DFT results

* Ag1 Nb1 O8 P2 (space group C2/m): DFT (r2SCAN) (remark: elastically unstable) density 3.59 g/cm³
* Co2 Cu1 F6 (space group P4$_2$/mnm): r2SCAN+U (remark: elastically unstable) density 4.76 g/cm³
* Au1 Ni4 Yb1 (space group F$\bar{4}$3m): DFT (r2SCAN) density 12.3 g/cm³
* Ta2TeO8 (space group C2/m): DFT (r2SCAN) density 6.38 g/cm³
* Ga3 Sn1 Zn2 (space group Cmcm): DFT (r2SCAN) (remark: elastically unstable) density 6.86 g/cm³
* S2 Sn1 Sr2 Te2 (space group P2$_1$/m): r2SCAN+rVV10 density 4.82 g/cm³
* Mg1 O6 Sr2 Te1 (space group C2/m): DFT (r2SCAN) density 5.65 g/cm³
* Li1 Pb1 Pd2 (space group Fm$\bar{3}$m): DFT (r2SCAN) density 10.7 g/cm³
* Au4 Ge1 In1 Sb2 (space group Fmmm): DFT (r2SCAN) density 11.4 g/cm³
* Ca3 Sn4 (space group Immm): DFT (r2SCAN) density 4.61 g/cm³
* Ag1 Bi1 Cr4 O14 (space group I4): DFT (r2SCAN) density 4.24 g/cm³
* CaFeO3 (space group Pnma): r2SCAN+U density 4.46 g/cm³
* O5 P1 Pd1 Sr1 (space group C2/c): DFT (r2SCAN) density 4.87 g/cm³
* F1 La1 O3 Se1 (space group P2$_1$/m): DFT (r2SCAN) (remark: elastically unstable) density 4.05 g/cm³
* Ag3 Al1 Ge4 Sr2 (space group P$\bar{4}$m2): DFT (r2SCAN) density 6.32 g/cm³
* S2 Se4 Ta3 (space group P3m1): r2SCAN+rVV10 density 7.73 g/cm³